First-principles data

Germanium on the nitrogen site in wurtzite AlN in P6_3mc (charge +1, spin 1, about Cs symmetry, nucleus: Al with 3 N at 1.86 to 1.88 Å and 1 Ge at 2.28 Å, 2.28 Å from the atom with the most spin) was studied in HSE06 (remark: the sign means little, as η is near 1), where its quadrupole coupling eQVzz/h of ²⁷Al equals -4.77 MHz and its field-gradient asymmetry η equals 0.92.